Calculations on MgZrAuZn (F-43m) with r2SCAN yield a heat of formation of -0.5 eV/atom.
Calculations on KGaSe2 (I-42d, No. 122) with HSE06 yield a heat of formation of -1.0 eV/atom.
With PET-OMAD-S (machine-learned potential), we obtain for Be2Cd3STe4 (R3m) a heat of formation of -0.3 eV/atom.
Calculations on ordered Mg2PtSn0.5Ge0.5 (P-6m2, No. 187) with OFR2 yield a heat of formation of -0.5 eV/atom.
With LDA, we obtain for HfZr2SnC4 (P3m1, No. 156) (remark: doubtful: it includes the strain energy of another functional's geometry) a heat of formation of 0.0 eV/atom.
Calculations on CsNa2I3 (P-3m1, No. 164) with PET-OMAD-S (machine-learned potential) yield a heat of formation of -1.4 eV/atom.
Calculations on Al3As2N (Cmc2_1, No. 36) with AM05 (remark: doubtful: it includes the strain energy of another functional's geometry) yield a heat of formation of -0.6 eV/atom.
With HSE06, we obtain for WIrTiAl (F-43m) a heat of formation of -0.3 eV/atom.
Calculations on Mg3Zn2In (P4/mmm) with PBEsol yield a heat of formation of -0.1 eV/atom.
Calculations on YPdZnGa2 (I-4m2, No. 119) with r2SCAN yield a heat of formation of -0.7 eV/atom.
Calculations on HfAsN (P4/nmm, No. 129) with TM yield a heat of formation of -1.2 eV/atom.
Calculations on ordered Ba0.5Sr0.25Ca0.25Se (Cmmm, No. 65) with PET-OMat-S+D3(BJ) (machine-learned potential) yield a heat of formation of -2.0 eV/atom.
With AM05, we obtain for LaYCo (Immm, No. 71) a heat of formation of -0.1 eV/atom.
With optB88-vdW, we obtain for Sc3AuGa2 (P4/mmm, No. 123) (remark: doubtful: it includes the strain energy of another functional's geometry) a heat of formation of -0.7 eV/atom.
Calculations on NbCu (P4/mmm, No. 123) with BEEF-vdW yield a heat of formation of 0.1 eV/atom.
Calculations on MgCd3STe3 (Amm2) with WC (remark: doubtful: it includes the strain energy of another functional's geometry) yield a heat of formation of -0.5 eV/atom.